Computed values

PdB [P-3m1] by LAK => density of states within about 0.2 eV of the Fermi energy 0.092 states/eV per atom
TaCu3 [Fm-3m] by DFT (PBEsol) => formation energy 0.10 eV per atom
rhombohedral HgMg₅S₄Te₂ [R3] by HISS => V/N 26.2 A^3/atom
tetragonal Bi₂O₂Se [I4/mmm], +1% isotropic strain within the (100) plane by DFT-LDA => energy difference ΔE with respect to the unstrained lattice 1.743 meV per atom, average in-plane stress (tensile positive) 1.481 GPa
NiCu4 [C2/m] by DFT (PBEsol) => density of states within about 0.4 eV of the Fermi energy 0.561 states/eV per atom
tetragonal Mn₂RhGe [P4/mmm] by HSE06 hybrid DFT => bulk modulus B0 116 GPa
double perovskite LiLa₂NbO₆, -1% isotropic strain within the (001) plane by WC => theoretical E_gap 3.46 eV
monoclinic Y₂Fe₂CSi₂ [C2/m], external pressure of 6 GPa by r2SCAN meta-GGA => density of states within about 0.2 eV of the Fermi energy 0.424 states/eV per atom
rhombohedral InAlO₃ [R3m], external pressure of 3 GPa by MN12-SX => theoretical E_gap 3.47 eV
rhombohedral WSiC₂ [R3m] by DFT-LDA (remark: doubtful: it includes the strain energy of another functional's geometry) => formation energy 0.33 eV per atom
CrB-type ScSi by HISS => lowest optical phonon frequency at Γ (imaginary shown as negative) 198.1 cm^-1
tetragonal BeO [P4₂/mnm] by GW (G0W0@r2SCAN) => theoretical min. direct gap 10.37 eV; vs lab value: BeO (P63mc): band gap 10.5 eV
orthorhombic In₄GaBP₆ [C222] by r2SCAN meta-GGA => V/N 22.0 A^3/atom
CaZrSiGeO7 [P1] by DFT (PBEsol) => Hill shear modulus 57.48 GPa, Young's modulus (Voigt–Reuss–Hill average) 151.1 GPa, largest normal-mode wavenumber at the simulation cell's Brillouin-zone center 923.4 cm^-1, polycrystalline Poisson's ratio ν (Hill average) 0.315, vL (polycrystal) 7.273 km s⁻¹, transverse acoustic velocity vT in polycrystalline form 3.782 km s⁻¹
orthorhombic CoSi [Pnma], ε_[010] = +1%, uniaxial by HSE06 hybrid DFT => V/N 11.2 A^3/atom
tetragonal Sc₂Au₄Cu₂B [I4/mmm] by r2SCAN+SOC => V/N 15.9 A^3/atom